Computed values

Crystal; Case; Method; Remark; Result
(101) surface of α-cristobalite SiO2 with a single-silanol density of 4.9 nm⁻²; "C atom (in a molecule with no bond to the surface; bonded to 3 H and C) of intact adsorbed HexSH, θ = 0.61 nm⁻²"; HSE06 ΔSCF on r²SCAN+rVV10 geometries; its lab check passed, but had no case like this; core-level C 1s binding energy (from the vacuum level of the adsorbate-free surface, calibrated to one measured line) 289.61 eV
interstitial molecular O2 in low-density amorphous InGaZnO4 (ρ = 4.75 g/cm³); void-adjacent site where it sits as triplet O2 in charge state 0, one O not bonded to any metal, the other bonded to Zn at 2.45 Å; HISS; "a learned potential made the glass; not checked against measurements, and a related check on crystals missed; one site in one model; includes a lasting rearrangement of the glass"; "transition level below conduction band (0/-2) 0.66 eV; transition level below conduction band (0/-1) 1.04 eV; transition level below conduction band (-1/-2) 0.28 eV"
clean Ru(0001); "surface Ru atom (bonded to H and 9 Ru; level with the adsorbate-free surface's top heavy atom; one of 4 alike) beside reacted SiH4 (split into SiH (on Ru) and 3 × H (on Ru)), θ = 0.99 nm⁻²"; r²SCAN on r²SCAN+rVV10 geometries; other products may be lower; "Bader charge of Ru (ground state) 0.02 e; Bader charge of Ru (with the core hole, counting its charge) -0.26 e"